F₆GaRb₃ (space group #14) was studied in r2SCAN shifted to the HSE06 gap, where its onset of direct absorption at 1 per μm equals 8.65 eV, its calculated onset above band gap equals 0.41 eV, its onset of direct absorption at 10 per μm equals 9.17 eV, its direct absorption at 589 nm equals 0.00 per μm and its efficiency of an ideal solar cell 0.5 μm thick by direct absorption equals 0.0 %.

Within r2SCAN shifted to the HSE06 gap, Ca2Al2Sn2O9 (space group Pbcn) is found to have an onset of direct absorption at 1 per μm of 5.13 eV, a calculated onset above band gap of 0.30 eV, an onset of direct absorption at 10 per μm of 5.76 eV, a direct absorption at 589 nm of 0.00 per μm and an efficiency of an ideal solar cell 0.5 μm thick by direct absorption of 0.0 %.

C₁₃H₁₁NO₃S (space group #2) was studied in r2SCAN+rVV10 shifted to the HSE06 gap, where its onset of direct absorption at 1 per μm equals 2.84 eV, its calculated onset above band gap equals 0.07 eV, its onset of direct absorption at 10 per μm equals 2.93 eV, its direct absorption at 589 nm equals 0.00 per μm and its efficiency of an ideal solar cell 0.5 μm thick by direct absorption equals 5.1 %.

Within r2SCAN+rVV10 shifted to the HSE06 gap, C11H9FN2O5 (space group P-1) is found to have an onset of direct absorption at 1 per μm of 4.11 eV, a calculated onset above band gap of 0.01 eV, an onset of direct absorption at 10 per μm of 4.11 eV, a direct absorption at 589 nm of 0.00 per μm and an efficiency of an ideal solar cell 0.5 μm thick by direct absorption of 0.0 %.

Within r2SCAN shifted to the HSE06 gap, O₁₀Te₂V₂Zn (space group #2) is found to have an onset of direct absorption at 1 per μm of 3.31 eV, a calculated onset above band gap of 0.22 eV, an onset of direct absorption at 10 per μm of 3.47 eV, a direct absorption at 589 nm of 0.00 per μm and an efficiency of an ideal solar cell 0.5 μm thick by direct absorption of 2.0 %.

I₄Na₂Pb (space group #65) was studied in r2SCAN shifted to the HSE06 gap + SOC, where its onset of direct absorption at 1 per μm equals 3.04 eV, its calculated onset above band gap equals 0.13 eV, its onset of direct absorption at 10 per μm equals 3.14 eV, its direct absorption at 589 nm equals 0.00 per μm and its efficiency of an ideal solar cell 0.5 μm thick by direct absorption equals 4.0 %.

Within r2SCAN shifted to the HSE06 gap, B₂Mg₅O₁₀Sn (space group #12) is found to have an onset of direct absorption at 1 per μm of 6.04 eV, a calculated onset above band gap of 0.12 eV, an onset of direct absorption at 10 per μm of 6.77 eV, a direct absorption at 589 nm of 0.00 per μm and an efficiency of an ideal solar cell 0.5 μm thick by direct absorption of 0.0 %.

Within r2SCAN+rVV10 shifted to the HSE06 gap, BrClHK₃ (space group #11) is found to have an onset of direct absorption at 1 per μm of 5.20 eV, a calculated onset above band gap of 0.44 eV, an onset of direct absorption at 10 per μm of 5.28 eV, a direct absorption at 589 nm of 0.00 per μm and an efficiency of an ideal solar cell 0.5 μm thick by direct absorption of 0.0 %.

Within r2SCAN shifted to the HSE06 gap, CsF₆H₃Pb (space group #148) is found to have an onset of direct absorption at 1 per μm of 6.84 eV, a calculated onset above band gap of 0.13 eV, an onset of direct absorption at 10 per μm of 6.84 eV, a direct absorption at 589 nm of 0.00 per μm and an efficiency of an ideal solar cell 0.5 μm thick by direct absorption of 0.0 %.

Within r2SCAN+rVV10 shifted to the HSE06 gap, Cs4HTeCl (space group I4mm) is found to have an onset of direct absorption at 1 per μm of 2.80 eV, a calculated onset above band gap of 0.04 eV, an onset of direct absorption at 10 per μm of 3.72 eV, a direct absorption at 589 nm of 0.00 per μm and an efficiency of an ideal solar cell 0.5 μm thick by direct absorption of 6.7 %.

Within r2SCAN shifted to the HSE06 gap, monoclinic InPO₄·2H₂O is found to have an onset of direct absorption at 1 per μm of 6.84 eV, a calculated onset above band gap of 0.81 eV, an onset of direct absorption at 10 per μm of 7.57 eV, a direct absorption at 589 nm of 0.00 per μm and an efficiency of an ideal solar cell 0.5 μm thick by direct absorption of 0.0 %.

C10H14N2O4Se (space group P21) was studied in r2SCAN+rVV10 shifted to the HSE06 gap, where its onset of direct absorption at 1 per μm equals 4.09 eV, its calculated onset above band gap equals 0.06 eV, its onset of direct absorption at 10 per μm equals 4.56 eV, its direct absorption at 589 nm equals 0.00 per μm and its efficiency of an ideal solar cell 0.5 μm thick by direct absorption equals 0.0 %.

ordered LiGa₀.₅Al₀.₅O₂ (space group #31) was studied in r2SCAN shifted to the HSE06 gap, where its onset of direct absorption at 1 per μm equals 5.89 eV, its calculated onset above band gap equals 0.17 eV, its onset of direct absorption at 10 per μm equals 6.46 eV, its direct absorption at 589 nm equals 0.00 per μm and its efficiency of an ideal solar cell 0.5 μm thick by direct absorption equals 0.0 %.

Within r2SCAN+U shifted to the HSE06 gap, O₈P₂RbW (space group #14) is found to have an onset of direct absorption at 1 per μm of 5.09 eV, a calculated onset above band gap of 2.26 eV, an onset of direct absorption at 10 per μm of 5.34 eV, a direct absorption at 589 nm of 0.00 per μm and an efficiency of an ideal solar cell 0.5 μm thick by direct absorption of 1.3 %.

Within r2SCAN+rVV10 shifted to the HSE06 gap, ClO₆Sb₃Te (space group #8) is found to have an onset of direct absorption at 1 per μm of 4.34 eV, a calculated onset above band gap of 0.54 eV, an onset of direct absorption at 10 per μm of 4.64 eV, a direct absorption at 589 nm of 0.00 per μm and an efficiency of an ideal solar cell 0.5 μm thick by direct absorption of 0.0 %.

Cl₅YZn (space group #15) was studied in r2SCAN+rVV10 shifted to the HSE06 gap, where its onset of direct absorption at 1 per μm equals 5.72 eV, its calculated onset above band gap equals 0.05 eV, its onset of direct absorption at 10 per μm equals 6.21 eV, its direct absorption at 589 nm equals 0.00 per μm and its efficiency of an ideal solar cell 0.5 μm thick by direct absorption equals 0.0 %.

Within r2SCAN+rVV10 shifted to the HSE06 gap, Cl₈NaPb₂Sc (space group #10) is found to have an onset of direct absorption at 1 per μm of 4.30 eV, a calculated onset above band gap of 0.09 eV, an onset of direct absorption at 10 per μm of 4.56 eV, a direct absorption at 589 nm of 0.00 per μm and an efficiency of an ideal solar cell 0.5 μm thick by direct absorption of 0.0 %.

Within r2SCAN shifted to the HSE06 gap, AlCuLaO₅Sr (space group #57) is found to have an onset of direct absorption at 1 per μm of 3.53 eV, a calculated onset above band gap of 0.66 eV, an onset of direct absorption at 10 per μm of 3.61 eV, a direct absorption at 589 nm of 0.00 per μm and an efficiency of an ideal solar cell 0.5 μm thick by direct absorption of 0.9 %.

CrF₆FeIn (space group #5) was studied in r2SCAN+U shifted to the HSE06 gap, where its onset of direct absorption at 1 per μm equals 3.94 eV, its calculated onset above band gap equals 0.75 eV, its onset of direct absorption at 10 per μm equals 4.10 eV, its direct absorption at 589 nm equals 0.00 per μm and its efficiency of an ideal solar cell 0.5 μm thick by direct absorption equals 0.0 %.

Within r2SCAN+rVV10 shifted to the HSE06 gap, Rb3LaTm2S6 (space group C2/m) (remark: 4f levels left out) is found to have an onset of direct absorption at 1 per μm of 3.79 eV, a calculated onset above band gap of 0.47 eV, an onset of direct absorption at 10 per μm of 3.94 eV, a direct absorption at 589 nm of 0.00 per μm and an efficiency of an ideal solar cell 0.5 μm thick by direct absorption of 0.3 %.

Within r2SCAN+rVV10 shifted to the HSE06 gap, Cl₆InSb (space group #143) is found to have an onset of direct absorption at 1 per μm of 3.95 eV, a calculated onset above band gap of 0.28 eV, an onset of direct absorption at 10 per μm of 4.08 eV, a direct absorption at 589 nm of 0.00 per μm and an efficiency of an ideal solar cell 0.5 μm thick by direct absorption of 0.0 %.

Within r2SCAN+rVV10 shifted to the HSE06 gap, C₁₃H₁₆N₂O₂ (space group #9) is found to have an onset of direct absorption at 1 per μm of 4.02 eV, a calculated onset above band gap of 0.00 eV, an onset of direct absorption at 10 per μm of 4.08 eV, a direct absorption at 589 nm of 0.00 per μm and an efficiency of an ideal solar cell 0.5 μm thick by direct absorption of 0.0 %.

Within r2SCAN+rVV10 shifted to the HSE06 gap, C4H6O7Sr (space group P21) is found to have an onset of direct absorption at 1 per μm of 6.71 eV, a calculated onset above band gap of 0.19 eV, an onset of direct absorption at 10 per μm of 6.95 eV, a direct absorption at 589 nm of 0.00 per μm and an efficiency of an ideal solar cell 0.5 μm thick by direct absorption of 0.0 %.

Within r2SCAN+rVV10 shifted to the HSE06 gap, C₁₄H₁₉N₃O₃ (space group #2) is found to have an onset of direct absorption at 1 per μm of 4.37 eV, a calculated onset above band gap of 0.11 eV, an onset of direct absorption at 10 per μm of 4.69 eV, a direct absorption at 589 nm of 0.00 per μm and an efficiency of an ideal solar cell 0.5 μm thick by direct absorption of 0.0 %.